[DFT (PBEsol)] LaAu2Zn2 [I4/mmm, No. 139]: DOS near E_F (about ±0.2 eV) = 0.584 states/eV per atom
[DFT (PBEsol)] Ru2Cu2Zn3Cd [Fmmm, No. 69], +1% biaxial strain in the (001) plane: wavenumber of the lowest-lying optical phonon at the Brillouin zone centre (negative if imaginary) = 62.54 cm⁻¹
[optB88-vdW] LiHg2BSe4 [I-4, No. 82], +3% biaxial strain in the (001) plane: V/N = 24.4 Å^3/atom
[HSE06 hybrid DFT] Ba2Cu [I4/mmm, No. 139]: DOS near E_F (about ±0.2 eV) = 0.834 states/eV per atom, mean Fermi speed = 4.401 10⁵ m/s
[MACE-MPA-0 (machine-learned potential)] Cs3Li3As2 [R-3m]: C44 = 9.95 GPa, Poisson's ratio (Hill) = 0.309, longitudinal acoustic velocity (polycrystalline average) = 2.643 km/s, speed of sound (shear waves, polycrystal) = 1.389 km/s, θ_D from elastic constants = 141.8 K
[WC] YPd2Ge2 [I4/mmm, No. 139]: DOS near E_F (about ±0.2 eV) = 0.527 states/eV per atom
[DFT (PBEsol)] AgF2H [P6_3/mmc, No. 194]: G_H = 2.56 GPa, E_Hill = 7.54 GPa, C11 = 45.75 GPa, C12 = 42.97 GPa, C13 = 49.61 GPa
[MACE-MPA-0 (machine-learned potential)] AgGaI4 [I-4]: V/N = 45.1 Å^3/atom